Computed values

Formula & Symmetry & System & Theory & Remark & ΔE_sub [eV] \\
\hline
α-cristobalite GeO2 & - & antimony substituting for germanium, 1 in 8 & PBEsol & doubtful & 2.47 \\
Zn2SeTe & R3m & As substituting for Se, 1 in 7 & LDA & doubtful: it includes the strain energy of another functional's geometry & 1.60 \\
ordered Mg0.5Cd0.5SnO3 & R3, #146 & antimony substituting for tin (site 1 of 2), 1 in 8 & PBEsol & doubtful & 1.28 \\
ordered W0.5Mo0.5O3 & P4mm, #99 & tantalum substituting for molybdenum, 1 in 4 & PBEsol & doubtful: it includes the strain energy of another functional's geometry & -1.24 \\